DFT results

germanium disulfide (GeS$_{2}$) in P4$_{2}$/nmc, +1.2% [100]/[001] shear strain by rev-vdW-DF2 → energy relative to the unstrained cell 0.121 meV/atom, shear stress 0.144 GPa